DFT results

Formula & Symmetry & System & Functional & Remark & Result \\
\hline
Ga₂S₂Te & I4₁md, No. 109 & - & PET-OMAD-S (machine-learned potential) & - & elastic constant C44 22.20 GPa; Poisson's ratio (Hill average) 0.212; longitudinal speed of sound in a polycrystal 3.533 km/s; transverse speed of sound in a polycrystal 2.136 km/s; elastic Debye temperature 240.1 K \\
SrScAgS₃ & Cmcm, No. 63 & - & GW (G0W0 from HSE06) & - & calculated smallest direct gap 3.028 eV \\
YZnAsS & R-3m, No. 166 & keeping the YZnPS lattice & HSE06+D3(BJ) & without LO-TO splitting & top optical phonon 311 cm⁻¹ \\
Ge4SSeTe2 & R3m & at 3 GPa & DFT-r2SCAN & - & lowest optical phonon at the zone centre (negative if imaginary) 50.32 cm⁻¹ \\
YAg & Cmcm, No. 63 & - & optB88-vdW & - & lowest optical phonon at the zone centre (negative if imaginary) 85.43 cm⁻¹ \\
Mo2CuAl & I4/mmm & on the lattice of V2CuAl & PBEsol+DMFT & - & largest lasting moment of a d shell in the paramagnet 0.087 μB; largest instantaneous moment of a d shell 1.717 μB; mass enhancement of the quasiparticles 1.091 \\
InBSb₂ & Pmm2, No. 25 & - & DFT-PBEsol & without LO-TO splitting & top optical phonon 211 cm⁻¹ \\
NbVN2 & Imm2 & - & DFT-PBEsol & - & energy of formation -1.3 eV per atom \\